First-principles data

Within SOGGA, an AlNSiTi(10-10) slab (P63mc) (7.4 Å slab) (remark: doubtful: it includes the strain energy of another functional's geometry) is found to have an E_surf of 1.65 J/m^2. Within optB88-vdW, the (10-10) surface of Sc6PtSe2 (P-62m) (6.5 Å film) (remark: doubtful: it includes the strain energy of another functional's geometry) is found to have an E_surf of 0.89 J/m^2. Within PET-OMat-S (machine-learned potential), a CoPt(110) slab (P4/nmm) (7.6 Å slab) is found to have an E_surf of 2.14 J/m^2. a HfMoN6Ti4(110) slab (C2/m) (8.6 Å slab) was studied in DFT (PBEsol), where its E_surf equals 2.25 J/m^2.